Computed values

With r2SCAN+D4, we obtain for trigonal TiTeSe (P3m1, trigonal) a barrier to sliding of 0.78 meV/Å² and a barrier to sliding, at the harder gap if there are two of 1.10 meV/Å². With GW (G₀W₀@r2SCAN), we obtain for trigonal Ac2IF5 (P-3m1, trigonal) a calculated band gap of 6.78 eV. With r2SCAN meta-GGA, we obtain for tetragonal Rh3Te (I4/mmm, tetragonal) a density of 9.40 g/cm³, a cohesive energy of 4.79 eV/atom and a states at Fermi level of 0.93 per eV per atom. Calculations on orthorhombic CsBeBN2(001) surface (Fmmm, orthorhombic) (another cut) with r2SCAN+rVV10 (remark: may be polar) yield a surface energy of 1.21 J/m2. With PBEsol, we obtain for GaN: GaN with 3 N removed, in charge state +2, structure 29d773 an energy from the start of -0.37 eV. With DFT (PBE), we obtain for trigonal Cs2Lu4Rh11 (P-3m1, trigonal) an energy of formation of -0.41 eV/atom. With r2SCAN meta-GGA, we obtain for monoclinic MgInAlO4 (P2/m, monoclinic) a net moment of 0.00 μB/atom. Calculations on orthorhombic CuAlTe2(010) surface (Pmc21, orthorhombic) with r2SCAN+rVV10 yield a semilocal ionisation energy of 4.67 eV and a semilocal electron affinity of 3.43 eV. With r2SCAN meta-GGA, we obtain for tetragonal UCoGa5 (P4/mmm, tetragonal) a density of 8.93 g/cm³, an energy above competing phases of -30 meV/atom, a cohesive energy of 3.86 eV/atom and a states at Fermi level of 0.46 per eV per atom. Measurements on UCoGa5 (P4/mmm) find a density of 8.88 g/cm³ (HoGa5Co type, single crystal, X-ray density, X-ray diffraction). Calculations on the (110) surface of Hf3Os (Pm-3m) with DFT (PBE) yield a work function of 2.99 eV. With DFT (PBE), we obtain for TiNiPt2 (I4/mmm) a density of 14.43 g/cm³, an energy above competing phases of -29 meV/atom, a cohesive energy of 6.04 eV/atom and a states at Fermi level of 0.60 per eV per atom. Calculations on monoclinic NaSbF4 (P21/c, monoclinic) with r2SCAN+rVV10 yield a depth of the self-trapped hole's level of 3.46 eV, a hole self-trapping energy of 1.48 eV and a hole hopping barrier of 0.49 eV.